First-principles data

Compound & Space group & Case & Method & Remark & Result \\
\hline
non-crystalline SiO$_{2}$ carrying 4.1 OH per nm² of surface & - & N atom (in C16H41HfN4; bonded to H, 2 C and Hf; donating an H bond to O) of reacted Hf(NEt2)4 (turned into C16H41HfN4 (with H from the slab, on O)), areal coverage of 0.34 per square nanometer & PBEsol ΔSCF on r2SCAN+rVV10 geometries & not checked against measurements; one small patch, and a learned potential made the glass; the surface is metastable, as it has a lower form; other products may be lower & core-level N 1s binding-energy shift (relative to N bonded to 2 C and Hf in gaseous Hf(NEt2)4) 2.38 eV \\
β-trisilicon tetranitride & P6$_{3}$/m & substitutional Mg impurity at the Si site paired with O at an interstitial site, charge -2, atom: N with 1 O at 1.51 Å, 2 Si at 1.71 Å and 1 Mg at 2.02 Å, 1.5 Å from the defect & r2SCAN ΔSCF & such values missed their lab check & ΔE$_{B}$(N 1s) relative to the same site in the perfect lattice 0.07 eV; N 1s core-level binding energy shift relative to the average over N sites in the perfect crystal 0.17 eV; initial-state component of the nitrogen 1s XPS chemical shift, referenced to the same crystallographic site in the defect-free host 0.02 eV; screening contribution to the N 1s binding-energy shift with respect to the corresponding site in the pristine crystal 0.05 eV \\
H/Ru(0001) (1 ML, fcc hollow) & - & N atom (in NH; bonded to H, and to 3 Ru of the surface) of reacted atomic N (turned into NH (with H from the slab, on Ru)), areal coverage of 0.99 per square nanometer & r2SCAN ΔSCF on r2SCAN+rVV10 geometries & not checked against measurements; other products may be lower & ΔE$_{B}$(N 1s) relative to N bound to 3 H in NH$_{3}$(g), with the adsorbate-free work function φ added to the Fermi-referenced E$_{B}$ -3.07 eV; nitrogen 1s chemical shift (initial-state part, relative to nitrogen bonded to 3 H in NH$_{3}$ vapour, after adding the work function of the surface without adsorbates) 2.43 eV; screening contribution to the N 1s binding energy shift with respect to N bound to 3 H in gaseous NH$_{3}$, with the work function of the adsorbate-free surface added -5.50 eV \\
hydroxylated monoclinic HfO2(-111), with 2.3 terminal OH and 2.3 bridging OH per nm² & - & N atom (in C10H24MoN3; bonded to C and Mo) of the adsorbed product of the step O-H* + Mo(NtBu)2(NMe2)2 → O-Mo(NtBu)2(NMe2)* + HNMe2, coverage 0.76 per nm² & HSE06 ΔSCF on r2SCAN+rVV10 geometries & not checked against measurements; the product may have lower forms & core-level N 1s binding-energy shift (relative to N bonded to C and Mo in gaseous Mo(NtBu)2(NMe2)2) 0.62 eV \\